Simulation summary

formula	symmetry	system	functional	remark	ionization potential (semilocal DFT) [eV]	electron affinity χ from a semilocal functional [eV]
CuCd₂GaTe₄	I-4	(102) surface plane	r²SCAN+rVV10	-	5.06	4.29
Sr₂Ge	Pnma	(010) surface plane, atoms: as cut	r²SCAN+rVV10	-	3.51	2.90
Cs2PtAs2	Cmcm	(100) surface	DFT (r2SCAN)	-	2.54	1.45
Ta₃O₆N	Cm	(010) surface plane, against: GaAs	r²SCAN+rVV10	a learned potential puts a cut that couldn't be used 0.17 J/m² lower	6.96	4.58
Li₂TcF₆	P4₂/mnm	(001) surface plane	r²SCAN+rVV10	edges about 1.5 eV deeper on a face of like energy	6.52	3.80
Sr₄Bi₆O₁₉	I23	(110) surface plane	DFT (r2SCAN)	a learned potential puts a cut that couldn't be used 0.17 J/m² lower	6.02	5.31
LiInSe2	Pna21	(010) surface, atoms: as cut	r²SCAN+rVV10	-	5.65	3.48
chalcophanite (ZnMn₃O₇·3H₂O)	-	(0001) surface plane, atoms: as cut	r²SCAN+U+rVV10	-	3.17	0.86
CdGaSbS	Pca2₁	(010) surface plane	r²SCAN+rVV10	-	5.03	4.01
ordered KMg₀.₅Zn₀.₅F₃	Fm-3m	(100) surface plane	r²SCAN+rVV10	from the mean of two faces 1.3 eV apart	7.08	0.52
Sm₂O₂Te	I4/mmm	(001) surface plane	r²SCAN+D3	4f levels left out	6.24	4.41
ScAl(BO₃)₂	R-3	(10-14) surface plane, against: CdTe	r²SCAN+rVV10	-	7.89	2.89